Calculated properties

Task: estimate the HISS result for MgLaSn (I4/mmm) (remark: doubtful: the average over energy may be far from the value at the Fermi level itself, and can even change the other way).
Answer: DOS near EF (about ±0.2 eV) 0.400 states/eV per atom

Task: estimate the r²SCAN result for ScRh₂Pt (P4/mmm, #123).
Answer: DOS near EF (about ±0.2 eV) 0.779 states/eV per atom, ⟨vF⟩ 4.759 10⁵ m/s, ħω_p (directional average) 6.104 eV, bare in-plane plasma frequency ωp,ab 5.978 eV, ħω_p,c 6.350 eV and mean ρ0 × λ over crystal directions 7.405 10⁻¹⁶ Ω m²

Q: What does LDA give for AgF (P63/mmc) (+2.4% biaxial strain in the (0001) plane, other dimensions held) (remark: doubtful: it relaxed to a cell whose proportions differ from the given one's by over 8%)?
A: The DOS near EF (about ±0.2 eV) is 0.339 states/eV per atom, the ⟨vF⟩ is 1.426 10⁵ m/s, the energy relative to the unstrained structure is 6.588 meV per atom and the avg. in-plane stress (+ = tension) is 3.972 GPa.

Q: What does rev-vdW-DF2 give for RhPd₅ (P4/mmm, #123) (-2% equibiaxial strain in (100))?
A: The DOS near EF (about ±0.2 eV) is 1.980 states/eV per atom, the energy relative to the unstrained structure is 10.30 meV per atom and the avg. in-plane stress (+ = tension) is -5.514 GPa.

Q: What does rSCAN give for MoAl (Cmmm)?
A: The DOS near EF (about ±0.2 eV) is 0.540 states/eV per atom and the ⟨vF⟩ is 6.913 10⁵ m/s.

Task: estimate the GGA-PBEsol result for RuPdAs (P4/nmm, #129).
Answer: DOS near EF (about ±0.2 eV) 1.235 states/eV per atom, ħω_p (directional average) 3.817 eV, bare in-plane plasma frequency ωp,ab 4.107 eV, ħω_p,c 3.158 eV, mean ρ0 × λ over crystal directions 9.533 10⁻¹⁶ Ω m² and bulk resistivity × MFP, basal plane 8.498 10⁻¹⁶ Ω m²

Q: What does GFN1-xTB (tight binding) give for TiNbSe₄ (P2/m, #10) (remark: doubtful: it relaxed to a cell whose proportions differ from the given one's by over 8%)?
A: The DOS near EF (about ±0.2 eV) is 1.361 states/eV per atom.

Q: What does MVS give for LaPdNi₄ (Cmmm, #65)?
A: The DOS near EF (about ±0.2 eV) is 0.968 states/eV per atom, the DOS spin polarization near EF is -67.94 % and the largest atomic spin magnetic moment is 0.535 Bohr magnetons.